Computed values

CoAl (space group P213), +3% biaxial strain in the (111) plane by DFT (PBEsol) → D(E) averaged from about 0.2 eV below to about 0.2 eV above EF 0.870 states/eV per atom, average in-plane stress (tensile positive) 8.154 GPa
CsTlTiF₆ (space group P3m1), uniaxial strain ε = -1% along [11-20] by PET-OMat-S (machine-learned potential) → E_strain 0.142 meV per atom, uniaxial normal stress (compression negative) -0.223 GPa
Al2PAs (space group R3m), -0.5% biaxial strain in the (0001) plane by r2SCAN+D3(BJ) → E_strain 0.656 meV per atom, average in-plane stress (tensile positive) -0.966 GPa
HfZrS₄ (space group P-3m1), under biaxial strain of +1.5% in the (0001) plane by r2SCAN+rVV10 → volume per atom 23.0 A^3/atom
AuCuPb₄Sn₄ (space group C2) by DFT (PBE) → volume per atom 27.3 A^3/atom
SnGeBi₄Te₈, 2D form, biaxial in-plane strain ε = +1.2% by DFT (PBE) → ionization energy 5.05 eV
Ti₃Mo₃C₅ (space group Cm) by AM05 → calculated electronic band gap 0.00 eV
SrPb₃ (space group Pm-3m), -3% biaxial strain in (001), no Poisson relaxation by r2SCAN meta-GGA (remark: doubtful) → D(E) averaged from about 0.2 eV below to about 0.2 eV above EF 0.393 states/eV per atom, average Fermi velocity 4.882 10⁵ m/s, E_strain 15.93 meV per atom
Mo₃Ru₃Al₅ (space group Cm), under biaxial strain of -2.4% in the (001) plane by PET-OMat-S (machine-learned potential) → volume per atom 14.6 A^3/atom
CoCdCr₄O₈ (space group F-43m) by PET-OMat-S (machine-learned potential) (remark: not the ground state) → aggregate compressional wave velocity VP 6.949 km s⁻¹, transverse acoustic velocity vT in polycrystalline form 3.655 km s⁻¹, θD^el 539.3 K
In3GaTe2Se2 (space group P3m1) by r2SCAN+D3(BJ) → me* 0.08 m₀
MoSSe, 2D form, ΔL/L0 = +1.6% along the in-plane direction orthogonal to a shortest lattice vector, other dimensions clamped by DFT (PBE) → me* 0.49 m₀
In₆AlSb₇ (space group R3) by DFT (PBE) → volume per atom 35.5 A^3/atom
Sr₂ZrRuO₆ (space group C2/m), +1.5% strain along [100], no Poisson relaxation by MACE-MPA-0 (machine-learned potential) → E_strain 2.204 meV per atom, uniaxial normal stress (compression negative) 3.465 GPa
La2Si2O7 (space group Fd-3m) by r2SCAN+rVV10 → lowest zone-center optical phonon frequency (negative if imaginary) 44.33 cm^-1
In₅GaP₆ (space group P-4m2), uniaxial strain ε = +2% along [001] by DFT (PBE) → E_strain 1.935 meV per atom, uniaxial normal stress (compression negative) 1.252 GPa
Pt₃Cu₂Hg₃ (space group P4mm), under biaxial strain of +1% in the (001) plane by DFT (PBEsol) → unit cell dimension a 4.099 Å, unit-cell edge length c 7.758 Å, ρ 16.74 g/cm³, average nearest-neighbor distance ⟨dNN⟩ 2.716 Å, minimum first-shell distance around Hg 2.798 Å, longest Hg–neighbour distance in the first coordination sphere 3.118 Å
TiMo₂PtS₈ (space group P3m1), under biaxial strain of +2% in the (0001) plane by GFN1-xTB (tight binding) (remark: doubtful: it relaxed to a cell whose proportions differ from the given one's by over 8%) → D(E) averaged from about 0.4 eV below to about 0.4 eV above EF 0.511 states/eV per atom, E_strain 5.844 meV per atom, average in-plane stress (tensile positive) 2.663 GPa
TiOF (space group R-3m), under biaxial strain of -0.5% in the (0001) plane by PET-OMat-S (machine-learned potential) → E_strain 0.158 meV per atom, average in-plane stress (tensile positive) -0.367 GPa
Ga₃NP₂ (space group P3m1) by DFT (PBEsol) → volume per atom 17.1 A^3/atom
cubic perovskite SrCoO3 (space group Pm-3m) by SCAN → D(E) averaged from about 0.2 eV below to about 0.2 eV above EF 0.618 states/eV per atom, spin polarisation in the vicinity of the Fermi level -67.86 %, maximum local spin moment 2.228 μ_B [experiment: ordered moment = 2.5 μB (cubic perovskite, single crystal, for Co, high-pressure synthesis)]
TiIrO₄ (space group I-4m2), uniaxial strain ε = +1% along [110] by DFT (PBE) → volume per atom 12.3 A^3/atom
α-Si3N4 (space group P31c), -2.4% uniaxial strain along [0001] by GFN1-xTB (tight binding) (remark: doubtful) → direction-averaged hole mass mh (harmonic mean) 2.547 m₀
CoNiGeSi (space group P4mm) by DFT (PBE) → calculated electronic band gap 0.00 eV